Relaxed structures from a DFT study of an ordered monolayer of the phosphonic acid C8H19O3P (R-PO(OH)2 → RPO3H* + ½ H2, R = octyl) on bare CoSi2(111), ending in a Si-Co-Si trilayer

They can include metastable forms, forms that only their symmetry keeps from distorting, and reference structures, such as a clean host or a free molecule. Many lattices were held, and may come from another functional. Learned potentials proposed many of the starting structures, and made any amorphous part.

A slab (16 C, 12 Co, 36 H, 6 O, 2 P and 24 Si atoms), relaxed in rev-vdW-DF2 with the first 12 atoms held:
96
Lattice="-7.5057 0 0 0 -6.5001 0 0 0 42" pbc="T T F"
Si -5.629 -3.25 1
Si -1.876 -3.25 1
Si -3.753 0 1
Si 0 0 1
Co -3.753 -4.333 1.766
Co 0 -4.333 1.766
Co -5.629 -1.083 1.766
Co -1.877 -1.083 1.766
Si -5.629 -5.417 2.532
Si -1.877 -5.417 2.532
Si -3.753 -2.167 2.532
Si 0 -2.167 2.532
Si -7.501 -4.273 4.055
Si -3.758 -4.273 4.054
Si -5.63 -1.142 4.054
Si -1.876 -1.146 4.077
Co -5.63 -5.412 4.754
Co -1.875 -5.395 4.794
Co -7.486 -2.176 5.095
Co -3.773 -2.176 5.088
Si -7.504 -6.449 5.397
Si -3.754 -6.447 5.389
Si -1.876 -3.329 5.676
Si -5.632 -3.393 5.773
Si -5.628 -5.756 7.039
Si -1.874 -5.746 7.099
Si -7.446 -2.663 7.424
Si -3.812 -2.659 7.409
Co -7.469 -0.462 7.57
Co -3.782 -0.455 7.559
Co -1.883 -3.638 7.953
Co -5.628 -3.79 8.156
Si -1.884 -1.369 8.516
Si -7.499 -4.947 8.622
Si -3.771 -4.945 8.632
Si -5.61 -1.44 8.67
H -5.479 -4.099 9.638
O -3.191 -5.132 10.281
O -0.603 -5.079 10.266
O -1.853 -0.835 10.282
O -5.532 -1.205 10.379
P -1.884 -5.831 10.759
H -0.496 -1.61 11.234
O -5.54 -3.503 11.649
P -5.859 -2.054 11.693
O -7.399 -1.723 12.01
H -1.644 -3.534 12.201
C -1.836 -5.683 12.529
H -0.832 -6.03 12.825
H -5.051 -5.624 12.83
H -3.933 -1.414 12.875
H -2.572 -6.368 12.975
C -2.071 -4.217 12.954
H -3.156 -4.017 12.982
C -5.011 -1.299 13.094
C -5.353 -6.386 13.57
H -6.449 -6.293 13.669
H -5.221 -2.022 13.906
H -1.345 -1.793 14.007
H -0.308 -4.095 14.168
C -1.395 -3.927 14.294
H -4.618 -3.972 14.82
C -1.616 -2.505 14.806
H -3.617 -6.289 14.873
C -4.711 -6.129 14.939
H -2.689 -2.348 15.029
H -1.737 -4.653 15.056
C -4.972 -4.744 15.529
H -6.062 -4.587 15.634
H -5.076 -0.397 15.651
H -7.222 -2.394 15.823
H -0.617 -0.064 15.79
C -0.783 -2.204 16.052
C -0.932 -0.777 16.577
H -3.206 -4.745 16.777
H -4.151 -2.392 16.765
H -2 -0.564 16.776
C -4.29 -4.549 16.886
H -1.053 -2.917 16.855
C -4.486 -3.159 17.491
H -4.666 -5.311 17.596
H -7.458 -4.857 17.632
H -6.556 -0.724 17.633
H -5.565 -2.975 17.654
C -0.116 -0.52 17.845
C -0.267 -5.599 18.384
H -1.317 -5.384 18.646
H -2.661 -3.181 18.646
H -0.418 -1.248 18.622
H -3.505 -0.796 18.672
C -3.733 -2.961 18.808
H -7.163 -5.439 19.287
C -3.882 -1.552 19.381
H -4.089 -3.704 19.545
H -4.939 -1.315 19.587
H -3.323 -1.434 20.322

A slab (16 C, 12 Co, 36 H, 6 O, 2 P and 24 Si atoms), relaxed in rev-vdW-DF2 with the first 12 atoms held:
96
Lattice="-7.5057 0 0 0 -6.5001 0 0 0 42" pbc="T T F"
Si -5.629 -3.25 1
Si -1.876 -3.25 1
Si -3.753 0 1
Si 0 0 1
Co -3.753 -4.333 1.766
Co 0 -4.333 1.766
Co -5.629 -1.083 1.766
Co -1.877 -1.083 1.766
Si -5.629 -5.417 2.532
Si -1.877 -5.417 2.532
Si -3.753 -2.167 2.532
Si 0 -2.167 2.532
Si -7.484 -4.343 4.027
Si -3.754 -4.332 4.041
Si -5.624 -1.085 4.019
Si -1.916 -1.079 4.044
Co -1.869 -5.389 4.816
Co -0.043 -2.18 4.904
Co -5.597 -5.479 4.965
Co -3.79 -2.134 4.974
Si -0.026 -6.489 5.433
Si -5.653 -3.278 5.381
Si -1.901 -3.251 5.508
Si -3.642 -6.449 5.644
Si -1.359 -5.117 7.142
Si -4.963 -5.056 7.218
Si -6.908 -1.803 7.154
Si -3.115 -1.757 7.276
Co -4.978 -2.855 7.42
Co -6.865 -6.121 7.554
Co -1.255 -2.902 7.676
Co -3.151 -6.128 8.016
Si -6.836 -3.96 8.375
Si -3.184 -3.904 8.619
Si -5.072 -0.779 8.575
Si -1.171 -0.714 8.574
O -6.409 -3.799 10.138
H -3.275 -6.215 10.229
O -3.812 -3.493 10.305
O -5.37 -1.41 10.263
O -0.798 -0.716 10.36
P -5.205 -2.904 10.664
H -0.129 -4.555 10.932
O -3.015 -6.297 11.263
P -1.469 -6.342 11.434
O -0.902 -4.874 11.497
H -5.447 -5.213 12.224
C -5.414 -3.044 12.444
H -6.474 -2.793 12.636
H -1.632 -2.592 12.679
C -5.08 -4.458 12.944
H -4.795 -2.277 12.939
H -3.985 -4.583 12.957
H -0.014 -0.621 13.082
C -1.115 -0.507 13.058
C -1.817 -1.811 13.439
H -2.906 -1.635 13.452
H -1.36 -6.209 13.782
H -5.521 -0.407 14.106
C -5.667 -4.76 14.322
H -6.772 -4.699 14.269
H -1.986 -4.336 14.61
H -0.266 -2.487 14.79
C -1.353 -2.28 14.82
H -4.15 -6.172 14.941
C -5.253 -6.133 14.851
H -5.35 -3.984 15.046
C -2.087 -3.512 15.343
H -3.17 -3.295 15.412
H -1.482 -1.453 15.546
H -5.701 -2.124 16.047
H -6.991 -6.467 16.097
C -5.888 -6.476 16.198
H -2.163 -6.036 16.565
H -0.48 -4.166 16.633
C -1.565 -3.961 16.707
C -5.442 -1.321 16.765
H -5.643 -5.679 16.927
H -4.337 -1.334 16.854
C -2.273 -5.19 17.272
H -3.361 -4.991 17.34
H -1.666 -3.125 17.426
H -5.838 -3.808 18.025
H -7.166 -1.658 18.023
C -6.065 -1.644 18.124
H -2.338 -1.203 18.521
H -0.66 -5.798 18.574
C -1.747 -5.608 18.646
C -5.584 -2.975 18.701
H -4.489 -2.977 18.838
H -5.835 -0.825 18.832
C -2.451 -0.343 19.203
H -1.864 -4.763 19.349
H -3.532 -0.16 19.327
H -6.046 -3.187 19.678
H -2.047 -0.639 20.184

A slab (16 C, 12 Co, 36 H, 6 O, 2 P and 24 Si atoms), relaxed in rev-vdW-DF2 with the first 12 atoms held:
96
Lattice="-7.5057 0 0 0 -6.5001 0 0 0 42" pbc="T T F"
Si -5.629 -3.25 1
Si -1.876 -3.25 1
Si -3.753 0 1
Si 0 0 1
Co -3.753 -4.333 1.766
Co 0 -4.333 1.766
Co -5.629 -1.083 1.766
Co -1.877 -1.083 1.766
Si -5.629 -5.417 2.532
Si -1.877 -5.417 2.532
Si -3.753 -2.167 2.532
Si 0 -2.167 2.532
Si -3.752 -4.328 4.013
Si -0.02 -4.325 4.03
Si -5.646 -1.087 4.031
Si -1.87 -1.085 4.026
Co -5.66 -5.413 4.905
Co -1.885 -5.411 4.923
Co -3.749 -2.193 4.922
Co -0.02 -2.164 4.952
Si -3.764 -0.006 5.345
Si -5.628 -3.234 5.434
Si -7.503 -6.489 5.473
Si -1.862 -3.253 5.493
Si -4.898 -4.981 7.101
Si -2.983 -1.729 7.124
Si -1.117 -4.965 7.172
Si -6.77 -1.754 7.192
Co -2.988 -6.04 7.355
Co -4.84 -2.805 7.533
Co -6.747 -6.06 7.611
Co -1.124 -2.809 7.732
Si -4.812 -0.613 8.342
Si -1.186 -0.581 8.448
Si -3.033 -3.968 8.478
Si -6.681 -3.894 8.494
O -4.392 -0.434 10.129
O -1.769 -0.305 10.133
O -3.193 -4.614 10.226
O -6.35 -3.809 10.306
H -1.341 -2.84 10.338
P -3.1 -6.127 10.578
H -5.626 -1.118 10.907
O -1.025 -2.888 11.308
P -6.962 -2.916 11.389
O -6.465 -1.428 11.387
H -0.933 -6.301 12.325
C -3.09 -6.371 12.361
H -3.303 -0.951 12.47
H -3.936 -5.824 12.812
H -4.408 -3.519 12.786
H -6.706 -4.681 12.928
C -1.747 -6.048 13.026
C -6.577 -3.589 13.01
H -1.679 -4.964 13.219
C -5.175 -3.237 13.533
H -7.352 -3.219 13.706
H -5.099 -2.143 13.664
H -1.672 -1.423 14.079
H -6.895 -0.369 14.192
C -1.545 -0.347 14.313
H -4.967 -5.035 14.723
H -2.737 -3.84 14.789
C -4.901 -3.939 14.867
C -0.171 -0.13 14.942
H -2.336 -0.1 15.049
H -0.041 -5.559 15.188
C -3.551 -3.601 15.501
H -5.709 -3.683 15.581
H -3.485 -2.51 15.682
H -0.06 -2.039 15.957
H -5.285 -0.974 16.117
C -7.449 -0.964 16.201
H -3.43 -5.442 16.627
H -1.157 -4.354 16.746
C -3.321 -4.356 16.812
C -6.085 -0.733 16.847
H -0.739 -0.737 16.938
H -5.967 -6.157 17.077
H -4.123 -4.094 17.53
C -1.962 -4.097 17.462
H -1.848 -3.016 17.671
H -5.979 -2.625 17.882
C -5.874 -1.55 18.121
H -3.692 -1.502 18.089
H -1.889 -5.966 18.544
H -7.083 -4.921 18.707
C -1.758 -4.888 18.756
H -6.688 -1.319 18.834
C -4.523 -1.292 18.784
H -4.432 -0.239 19.098
C -0.393 -4.653 19.4
H -2.558 -4.622 19.472
H -0.261 -3.593 19.673
H -4.38 -1.922 19.677
H -0.267 -5.253 20.314

A slab (16 C, 12 Co, 36 H, 6 O, 2 P and 24 Si atoms), relaxed in rev-vdW-DF2 with the first 12 atoms held:
96
Lattice="-7.5057 0 0 0 -6.5001 0 0 0 42" pbc="T T F"
Si -5.629 -3.25 1
Si -1.876 -3.25 1
Si -3.753 0 1
Si 0 0 1
Co -3.753 -4.333 1.766
Co 0 -4.333 1.766
Co -5.629 -1.083 1.766
Co -1.877 -1.083 1.766
Si -5.629 -5.417 2.532
Si -1.877 -5.417 2.532
Si -3.753 -2.167 2.532
Si 0 -2.167 2.532
Si -7.495 -4.343 4.048
Si -3.761 -4.345 4.046
Si -5.627 -1.101 4.048
Si -1.876 -1.112 4.053
Co -5.626 -5.425 4.861
Co -1.879 -5.431 4.864
Co -7.489 -2.186 4.901
Co -3.767 -2.184 4.882
Si -7.496 -6.498 5.544
Si -1.88 -3.272 5.553
Si -3.759 -0.005 5.58
Si -5.62 -3.277 5.723
Si -5.608 -5.448 7.194
Si -1.864 -5.43 7.202
Si -7.429 -2.249 7.24
Si -3.783 -2.234 7.213
Co -1.858 -3.275 7.801
Co -7.484 -0.054 7.789
Co -3.74 -0.035 7.846
Co -5.599 -3.34 8.064
Si -1.865 -1.131 8.487
Si -5.602 -1.122 8.642
Si -3.705 -4.378 8.749
Si -0.006 -4.402 8.687
O -5.669 -0.673 10.32
O -0.531 -4.586 10.361
O -3.124 -4.391 10.448
H -5.536 -3.303 10.524
P -1.839 -4.91 11.155
O -1.993 -6.439 11.367
O -5.566 -2.956 11.483
H -1.118 -0.578 11.501
P -6.156 -1.49 11.57
O -0.153 -1.502 11.725
H -2.487 -2.189 12.392
H -6.061 -5.216 12.642
H -4.297 -0.545 12.678
C -1.62 -4.145 12.777
H -0.554 -3.863 12.782
C -5.342 -0.739 12.979
C -2.454 -2.933 13.201
H -3.497 -3.237 13.397
C -6.04 -5.962 13.457
H -1.742 -4.963 13.508
H -7.091 -6.198 13.708
H -5.319 -1.495 13.784
H -0.751 -2.091 14.196
H -2.546 -0.32 14.252
H -4.304 -5.1 14.411
H -6.147 -3.369 14.495
C -1.798 -2.337 14.453
C -5.343 -5.37 14.68
C -2.454 -1.091 15.039
H -1.742 -3.116 15.24
C -6.043 -4.15 15.273
H -3.486 -1.318 15.367
H -5.256 -6.148 15.464
H -7.075 -4.42 15.569
H -0.629 -0.29 15.875
H -2.386 -5 16.136
H -4.26 -3.324 16.168
C -1.654 -0.536 16.218
H -6.069 -1.569 16.39
C -5.289 -3.589 16.479
C -2.271 -5.809 16.883
H -1.527 -1.333 16.977
C -5.943 -2.377 17.137
H -3.296 -6.048 17.225
H -5.172 -4.389 17.235
H -6.965 -2.64 17.471
H -0.431 -5.045 17.719
H -2.201 -3.249 18.044
H -4.114 -1.602 17.985
C -1.45 -5.296 18.067
H -5.893 -6.305 18.273
C -5.136 -1.85 18.326
H -1.326 -6.114 18.8
C -2.074 -4.083 18.753
C -5.765 -0.629 18.994
H -5.018 -2.659 19.069
H -3.071 -4.325 19.156
H -6.762 -0.868 19.398
H -1.452 -3.723 19.588
H -5.146 -0.256 19.825

A slab (16 C, 15 Co, 36 H, 6 O, 2 P and 30 Si atoms), relaxed in rev-vdW-DF2 with the first 15 atoms held:
105
Lattice="-9.3821 3.2501 0 0 -6.5001 0 0 0 42" pbc="T T F"
Si -5.629 -3.25 1
Si -1.876 -3.25 1
Si -7.506 0 1
Si -3.753 0 1
Si 0 0 1
Co -3.753 -4.333 1.766
Co 0 -4.333 1.766
Co -5.629 -1.083 1.766
Co -1.877 -1.083 1.766
Co -7.506 2.167 1.766
Si -1.877 -5.417 2.532
Si -7.506 -2.167 2.532
Si -3.753 -2.167 2.532
Si 0 -2.167 2.532
Si -5.629 1.083 2.532
Si -3.717 -4.359 4.048
Si -5.645 -1.096 4.042
Si -9.362 -1.077 4.056
Si -1.856 -1.067 4.057
Si -7.546 2.151 4.051
Co -1.842 -5.397 4.854
Co -3.738 -2.156 4.871
Co -0.014 -2.153 4.868
Co -5.642 1.02 4.88
Co -7.495 -2.174 4.953
Si -5.601 -3.304 5.347
Si -3.717 0.017 5.591
Si -1.879 -3.23 5.674
Si -7.553 0.025 5.685
Si -0.037 0.007 5.723
Si -1.933 -5.371 7.17
Si -0.103 -2.118 7.186
Si -5.748 1.162 7.247
Si -7.712 -2.051 7.285
Si -3.777 -2.057 7.256
Co -5.754 -3.108 7.519
Co -3.855 0.109 7.882
Co -1.974 -3.207 7.972
Co -7.6 0.103 8.007
Co -0.141 0.031 8.065
Si -3.93 -4.2 8.616
Si -7.567 2.3 8.634
Si -0.112 -4.261 8.722
Si -5.722 -1.065 8.686
Si -2.004 -1.051 8.769
H -0.185 -5.978 10.257
O -7.014 -3.895 10.279
O -4.433 -3.996 10.402
O -5.638 -1.701 10.405
O -2.287 -1.071 10.567
P -5.731 -3.2 10.819
O -0.39 -5.985 11.313
H -3.328 -5.095 11.399
P -1.741 -0.16 11.681
O -2.827 0.91 12.11
H -6.885 1.21 12.219
C -5.965 -3.362 12.593
H -2.841 -2.672 12.709
H -6.86 -2.751 12.814
H -0.494 -1.687 12.902
H -5.259 1.101 12.893
C -6.207 1.662 12.964
H -5.116 -2.924 13.139
C -1.41 -1.12 13.156
C -2.524 -2.078 13.585
H -3.404 -1.497 13.921
H -7.762 -0.415 13.862
H -1.14 -0.414 13.962
H -3.518 -4.555 14.308
H -1.192 -3.606 14.321
C -6.811 1.464 14.354
H -7.758 2.033 14.431
H -6.129 -0.581 14.515
C -7.075 -0.016 14.636
C -2.055 -3.02 14.696
H -6.14 1.877 15.13
C -3.145 -3.979 15.173
H -8.575 -2.189 15.537
H -4.003 -3.398 15.562
H -1.679 -2.427 15.552
H -4.116 0.01 15.782
H -1.781 -5.505 15.87
C -7.651 -0.293 16.023
H -6.922 -2.325 16.145
H -8.607 0.252 16.143
C -2.666 -4.954 16.249
C -7.874 -1.779 16.293
C -3.738 0.544 16.677
H -6.968 0.118 16.791
H -2.315 -4.388 17.134
H -4.606 1.092 17.092
H -9.272 2.48 17.218
H -4.741 -2.009 17.257
H -2.392 -1.034 17.28
C -8.41 -2.073 17.694
C -3.249 -0.48 17.703
H -9.374 -1.549 17.831
H -7.626 2.401 17.88
C -8.589 2.933 17.957
C -4.338 -1.465 18.128
H -7.72 -1.645 18.443
H -5.182 -0.942 18.608
H -2.858 0.05 18.591
H -3.957 -2.211 18.843
H -9.003 2.739 18.958

A slab (16 C, 15 Co, 36 H, 6 O, 2 P and 30 Si atoms), relaxed in rev-vdW-DF2 with the first 15 atoms held:
105
Lattice="-9.3821 3.2501 0 0 -6.5001 0 0 0 42" pbc="T T F"
Si -5.629 -3.25 1
Si -1.876 -3.25 1
Si -7.506 0 1
Si -3.753 0 1
Si 0 0 1
Co -3.753 -4.333 1.766
Co 0 -4.333 1.766
Co -5.629 -1.083 1.766
Co -1.877 -1.083 1.766
Co -7.506 2.167 1.766
Si -1.877 -5.417 2.532
Si -7.506 -2.167 2.532
Si -3.753 -2.167 2.532
Si 0 -2.167 2.532
Si -5.629 1.083 2.532
Si -3.762 -4.372 4.041
Si -1.861 -1.126 4.03
Si -0.037 -4.289 4.064
Si -5.574 -1.047 4.063
Si -7.504 2.128 4.061
Co -1.932 -5.449 4.847
Co -7.495 -2.128 4.797
Co -3.679 -2.203 4.862
Co -0.008 -2.158 5.029
Co -5.636 1.1 5.014
Si -9.379 -3.18 5.395
Si -5.617 -3.182 5.421
Si -1.876 -3.358 5.731
Si -7.511 -0.052 5.673
Si -3.753 -0.077 5.695
Si -7.534 -2.428 7.136
Si -1.903 -5.673 7.187
Si -3.687 -2.447 7.187
Si -0.011 -2.587 7.34
Si -5.618 0.707 7.326
Co -5.631 -3.583 7.603
Co -0.031 -0.383 7.552
Co -7.514 -0.349 7.984
Co -3.72 -0.307 8.016
Co -1.867 -3.613 8.101
Si -7.527 1.927 8.525
Si -5.595 -1.485 8.557
Si -0.012 -4.84 8.727
Si -3.822 -4.605 8.707
Si -1.87 -1.399 8.664
O -7.632 2.295 10.231
O -4.322 -4.586 10.364
O -9.115 -2.087 10.425
H -2.146 -3.184 10.53
P -7.965 -2.925 11.068
O -6.727 -2.006 11.228
O -2.418 -3.302 11.499
P -3.818 -4.009 11.728
H -5.839 -2.479 11.701
H -9.113 1.044 12.013
O -4.841 -3.081 12.346
H -2.85 0.407 12.257
H -5.327 -0.011 12.576
C -8.4 -3.519 12.702
H -1.002 -1.177 12.688
C -3.48 1.117 12.825
C -9.331 1.769 12.818
H -7.408 -3.772 13.126
H -8.769 -2.651 13.278
C -4.721 0.418 13.396
H -2.858 -4.979 13.642
H -0.651 -4.021 13.567
H -3.662 -1.403 13.838
H -5.356 1.164 13.91
H -6.145 -1.803 14.208
H -8.074 0.74 14.232
C -9.125 1.09 14.177
C -0.674 -3.342 14.441
C -4.306 -0.682 14.374
H -1.718 -2.978 14.513
C -5.471 -1.44 15.006
H -9.239 1.835 14.989
H -1.281 -5.963 15.164
H -4.395 -3.296 15.19
H -3.685 -0.238 15.175
H -8.648 -1.242 15.612
H -6.068 -0.754 15.638
C -0.301 -4.109 15.711
H -6.815 -3.784 15.713
C -4.99 -2.627 15.842
C -1.24 -5.272 16.03
H -2.271 -4.886 16.161
C -6.113 -3.431 16.494
H -0.285 -3.411 16.571
H -4.298 -2.267 16.628
H -5.015 1.214 16.623
H -1.851 -1.418 16.743
H -9.191 -3.205 17.135
H -6.704 -2.77 17.159
H -7.437 0.686 17.174
C -0.833 -6.062 17.276
C -5.606 1.867 17.293
C -1.787 -0.713 17.59
H -2.807 -0.341 17.786
C -6.732 1.057 17.937
H -0.779 -5.374 18.14
H -4.905 -4.281 18.073
H -1.462 -1.282 18.475
H -6.345 0.184 18.487
H -7.308 1.674 18.647

A slab (16 C, 15 Co, 36 H, 6 O, 2 P and 30 Si atoms), relaxed in rev-vdW-DF2 with the first 15 atoms held:
105
Lattice="-9.3821 3.2501 0 0 -6.5001 0 0 0 42" pbc="T T F"
Si -5.629 -3.25 1
Si -1.876 -3.25 1
Si -7.506 0 1
Si -3.753 0 1
Si 0 0 1
Co -3.753 -4.333 1.766
Co 0 -4.333 1.766
Co -5.629 -1.083 1.766
Co -1.877 -1.083 1.766
Co -7.506 2.167 1.766
Si -1.877 -5.417 2.532
Si -7.506 -2.167 2.532
Si -3.753 -2.167 2.532
Si 0 -2.167 2.532
Si -5.629 1.083 2.532
Si -9.367 -1.142 4.016
Si -1.867 -1.06 4.029
Si -7.503 2.194 4.04
Si -3.733 -4.339 4.052
Si -5.654 -1.095 4.054
Co -9.373 1.07 4.765
Co -3.775 -2.139 4.924
Co -5.62 1.109 4.932
Co -1.808 -5.426 5.003
Co -7.557 -2.179 5.041
Si -1.857 -3.219 5.372
Si -7.53 0.02 5.422
Si -5.651 -3.249 5.529
Si -3.74 0.02 5.475
Si -9.365 3.088 5.694
Si -0.01 -2.667 7.049
Si -3.756 -2.908 7.174
Si -5.679 0.338 7.188
Si -1.842 0.329 7.245
Si -7.518 -2.932 7.338
Co -1.833 -3.97 7.459
Co -7.61 -0.742 7.539
Co -3.773 -0.761 7.596
Co -5.608 -4.023 7.719
Co -9.367 2.57 8.116
Si -3.658 -5.068 8.453
Si -1.882 -1.867 8.503
Si -5.663 -1.773 8.502
Si -0.056 -4.919 8.585
Si -7.498 1.328 8.648
O -3.147 -5.082 10.248
O -5.826 -1.387 10.245
O -0.574 -4.564 10.329
H -1.195 -0.773 10.412
O -7.21 0.843 10.364
P -1.781 -5.252 11.016
P -6.337 -0.199 11.1
H -4.411 0.893 11.152
O -1.459 -0.27 11.279
O -5.112 0.526 11.782
H -3.373 -2.961 11.979
H -7.854 -1.711 12.036
H -1.739 -2.47 12.427
H -8.904 0.54 12.377
C -7.28 -0.872 12.469
C -2.103 -4.601 12.648
C -2.564 -3.141 12.711
H -2.879 -5.271 13.061
C -8.224 0.132 13.144
H -6.549 -1.3 13.18
H -6.927 1.879 13.217
H -1.194 -4.763 13.252
H -3.967 -0.918 13.573
H -9.21 2.664 13.765
H -8.85 -0.43 13.861
C -7.558 1.282 13.9
C -3.055 -2.806 14.123
H -2.333 -0.78 14.234
H -3.986 -3.371 14.325
C -3.293 -1.316 14.355
C -8.605 2.184 14.558
H -6.877 0.872 14.673
H -2.316 -3.17 14.864
H -7.312 -2.614 14.904
H -9.31 1.558 15.141
H -4.591 0.968 15.268
H -0.364 -5.201 15.359
C -8.015 -3.248 15.478
C -3.871 -1.02 15.739
H -4.869 -1.493 15.829
H -2.981 0.932 15.999
C -9.075 -2.364 16.138
C -3.986 0.471 16.052
H -7.409 -3.737 16.265
H -7.848 -0.594 16.296
H -3.24 -1.502 16.511
H -0.339 -6.238 16.787
H -0.85 -3.152 16.842
H -5.198 -3.686 17.016
C -8.489 -1.212 16.954
C -4.6 0.756 17.423
H -5.626 0.343 17.455
C -0.176 -3.583 17.603
H -7.818 -1.62 17.733
C -4.627 -4.256 17.767
H -3.607 -3.837 17.788
H -4.029 0.207 18.195
H -9.113 0.502 18.166
H -0.799 -4.165 18.302
H -5.086 -4.071 18.75
